When BaCdPF (P4/nmm) is calculated with r²SCAN+rVV10, the lightest principal electron mass is 0.21 m_0, the electron effective mass in the heaviest direction is 1.43 m_0, the splitting between the lowest and next conduction bands at the conduction band minimum is 0.57 eV, the closest approach in energy of the next band to the lowest conduction band in the vicinity of the CBM is 0.55 eV, the energy of the lowest opposite-spin conduction state above the conduction band minimum is 0.00 eV and the minimum eigenvalue of the hole effective-mass tensor is 0.41 m_0.